Computed values

Compound	Symmetry	System	expt.	Method	Lattice constant c [Å]	Density [g/cm³]	Mean distance to the nearest neighbour [Å]	Shortest distance from O to its first shell of neighbours [Å]	Longest distance from O to its first shell of neighbours [Å]	Strain normal to the (11-20) plane [%]
rhombohedral lithium niobate	R3c, no. 161	(112̄0) in-plane biaxial strain of +2.4%	unstrained LiNbO3 (R3c): a = 5.15, c = 13.867 Å (298 K); unstrained LiNbO3 (point group 3m, R3c): density 4.7 g/cm³ (single crystal)	DFT-PBE	14.35	4.360	1.920	1.867	2.315	-1.402